DFT (PBEsol) predicts that MgSc₂Ni [#123] has a min. optical phonon freq. at Γ (imag. as negative) of 136.9 cm^-1.
DFT-LDA predicts that TaIr₂Co [#38] has a DOS within ~0.2 eV of EF of 0.602 states/eV per atom.
DFT (PBEsol) predicts that CdMn₃Se₂Te₂ [#160] (remark: not the ground state) has an enthalpy of formation of -0.11 eV/atom.
rev-vdW-DF2 gives ZrTeS₂ [#6] a DOS within ~0.2 eV of EF of 0.171 states/eV per atom.
PBEsol+DMFT predicts that CoPt [P-3m1] (+0.5% biaxial strain in the (0001) plane) has a long-time d-shell moment in the paramagnet (maximum over sites) of 1.230 μ_B, a largest instantaneous d-electron local moment of 1.776 μ_B and a quasiparticle mass renormalization of 2.647.
DFT-LDA gives MgO₁₀ [#123] an enthalpy of formation of -0.43 eV/atom.
PET-OMat-S (machine-learned potential) gives MnCoCl₃I [#1] (remark: not the ground state) a shear modulus (VRH average) of 3.35 GPa, a Young's modulus E in the Hill approximation of 8.25 GPa, an isotropic Poisson ratio (VRH) of 0.231, a polycrystalline P-wave velocity of 1.840 km/s, a polycrystalline shear wave velocity of 1.088 km/s and a θD from elastic constants of 110.8 K.
DFT-LDA predicts that WSi [#198] ([111] axis strained uniaxially by +3%) has a DOS within ~0.2 eV of EF of 0.567 states/eV per atom.
HSE06+D3(BJ) gives C₁₀H₂I₂O₂S₂ [#14] a calculated electronic band gap of 1.78 eV.
DFT (PBEsol) gives Cs5AuO2Se [P4/mmm] an elastic stiffness coefficient c33 of 52.66 GPa, an elastic stiffness coefficient c44 of 5.09 GPa, a median photon energy hν for optical transitions of 5.824 eV, an isotropic Poisson ratio (VRH) of 0.332, a polycrystalline P-wave velocity of 2.577 km/s and a polycrystalline shear wave velocity of 1.291 km/s.
mBJ gives Na₂LiPSe₄ [#82] a strong-absorption onset (α = 10 μm⁻¹) of 3.908 eV, a reflectance at 589 nm of 14.01 %, a refractive index at 589 nm of 2.196, an extinction coefficient at 589 nm of 0.000, a refractive index at 193 nm of 2.087 and an extinction coefficient at 193 nm of 0.528.
GFN1-xTB (tight binding) gives zinc-blende Si₀.₅Sn₀.₅ (+1.5% biaxial strain in (111), no Poisson relaxation) an E(ε) − E(0) of 5.465 meV per atom and a direction-averaged in-plane stress σip (positive for tension) of 2.089 GPa.